Simulation summary

1. monoclinic SnZnSc2N4 (space group Pm, monoclinic), neutral missing N atom (next to 3 Sc and 1 Sn), 32-atom simulation cell: DFT (r2SCAN) total spin magnetic moment of the cell 1 Bohr magnetons, highest spin magnetic moment among all atomic sites 0.069 Bohr magnetons
2. orthorhombic yttrium nickelate: hybrid DFT (HSE06) electronic DOS in a window of about ±0.4 eV centered on the Fermi energy 0.087 states/eV per atom, spin polarization ratio near the Fermi energy 100 %, highest spin magnetic moment among all atomic sites 1.163 Bohr magnetons [lab value: YNiO3 (phase not stated): ordered moment 0.7 μB (for Ni, Ni4+ site, contracted octahedra, neutron diffraction)]
3. NpI3 (space group P63/m), (0001) surface, 6.8 Å film: DFT (PBEsol) (remark: not the ground state; doubtful) work function Φ 4.8 eV
4. TaIr3 (space group R-3m): rev-vdW-DF2 (remark: doubtful: it includes the strain energy of another functional's geometry) E_f -0.7 eV atom⁻¹
5. monoclinic K2H2MnOF5 (space group P21/m, monoclinic), S-for-O substitution, on 1 of 4 sublattice sites: r2SCAN+rVV10 (remark: not the ground state; doubtful: it includes the strain energy of another functional's geometry) substitution energy E_sub 2.9 eV
6. rhombohedral LaYO3 (lanthanum yttrium oxide) (space group R-3, rhombohedral): DFT-LDA volume 15 A^3/atom
7. orthorhombic TaMg2N3 (space group Cmc21, orthorhombic), (100) surface, 5.1 Å thick layer: hybrid DFT (HSE06) specific surface energy 1.3 J m-2
8. monoclinic Mg4HgCdS4Se2 (space group Pm, monoclinic): DFT (PBEsol) bulk modulus B 55 GPa
9. tetragonal Al5RhLa (space group P4/mmm, tetragonal), Hg-for-Al substitution (3-fold site), on 1 of 20 sublattice sites: DFT (r2SCAN) unit-cell parameter a 4.380 Å, lattice parameter c 7.152 Å, average distance from the impurity site to the 3 nearest atoms 2.759 Å, volume change per atom 1.479 %
10. orthorhombic ordered Hf0.5Ti3.5CN (space group Pmm2, orthorhombic), P-for-C substitution (site 2 of 2), on 1 of 8 sublattice sites: DFT-LDA (remark: doubtful: it includes the strain energy of another functional's geometry) substitution energy E_sub 0.5 eV
11. Ta4NbC5 (space group I4/m), (001) surface, 6.7 Å film: SevenNet-l3i5 (machine-learned potential) specific surface energy 1.7 J m-2
12. monoclinic Ni3Pd2Mn2Fe (space group P2/m, monoclinic): MACE-MPA-0 (machine-learned potential) (remark: not the ground state) E_f 0.0 eV atom⁻¹
13. tetragonal Zn4Ni5Ir (space group P4/mmm, tetragonal), (101) surface, 7.8 Å thick layer: DFT (r2SCAN) specific surface energy 2.1 J m-2
14. triclinic PtGe2 (platinum digermanide) (space group P-1, triclinic), neutral Pt antisite on the Ge site (site 1 of 2), in the germanium-rich limit, using a cell of 36 atoms: hybrid DFT (HSE06) (remark: doubtful: it includes the strain energy of another functional's geometry) ΔE_f 1.8 eV
15. monoclinic In4ScYN6 (space group C2/m, monoclinic): DFT (PBEsol) bulk modulus B 180 GPa
16. monoclinic Mo2ZrSe4Te2 (space group Cm, monoclinic), two-dimensional (2D) nanosheet, thickness 1 layer: r2SCAN+D3(BJ) (remark: doubtful) conduction band minimum below the vacuum level 5.0 eV
17. HfNb2TiO8 (space group Cmm2), (100) surface, 10.1 Å film: DFT-LDA (remark: doubtful: it includes the strain energy of another functional's geometry) specific surface energy 1.0 J m-2
18. AlGaZn2Ca, thin (100)-oriented layer, t_film ≈ 10 Å, surface ∥ parent {100}_tet, Sn replacing the outermost Al: hybrid DFT (HSE06) work function Φ 4.0 eV
19. tetragonal AlPt4Sr2Si3 (space group P-4m2, tetragonal), neutral missing Pt atom (site 3 of 3), 30-atom simulation cell: rev-vdW-DF2 electronic DOS in a window of about ±0.4 eV centered on the Fermi energy 0.448 states/eV per atom
20. monoclinic ordered BiAsSe2Te0.5S0.5 (space group P2/m, monoclinic): r2SCAN+D3(BJ) (remark: doubtful: it includes the strain energy of another functional's geometry) E_f -0.2 eV atom⁻¹
21. SnPtO4 (space group P2/m), neutral Sn vacancy, 24-atom cell: DFT (r2SCAN) calculated gap between the highest occupied and lowest unoccupied levels 0.000 eV
22. monoclinic ordered Sr0.5Ca0.5UO4 (space group P2/m, monoclinic), Cl-for-O substitution (site 2 of 4), on 1 of 16 sublattice sites: DFT (r2SCAN) total spin magnetic moment of the cell 1 Bohr magnetons, highest spin magnetic moment among all atomic sites 0.514 Bohr magnetons
23. VO (space group P4/nmm), (001) surface, 13.4 Å film: DFT (r2SCAN) (remark: doubtful) specific surface energy -1.0 J m-2
24. TiZn2Al5 (space group P-1): hybrid DFT (HSE06) electronic DOS in a window of about ±0.4 eV centered on the Fermi energy 0.256 states/eV per atom